Q: What does DD-r2SCAN give for Sb on Si's site next to Zn on Si's site in diamond cubic Si [Fd-3m] (in its lowest form at each charge)?
A: The lowest eigenvalue of the elastic dipole tensor in charge state 0 (positive for lattice expansion) is 3.4 eV, the second-largest principal component of the elastic dipole tensor for charge state 0 (positive if the defect expands the lattice) is 10.0 eV and the largest eigenvalue of the defect force-dipole tensor at charge 0 (positive when the defect expands the lattice) is 10.8 eV.

Q: What does PBEsol give for the Ti–vacancy complex (Ti_Ni–Va_Ni) in fcc nickel (most stable configuration on the diffusion path) (remark: the same calculation in RPBE missed its lab check)?
A: The lowest principal value of the force dipole tensor (positive when it dilates the crystal) is -2.8 eV, the intermediate principal elastic dipole component (sign convention: positive = expansive) is -0.2 eV and the highest principal component of the elastic dipole tensor, P_max (positive for expansion of the host) is 0.8 eV.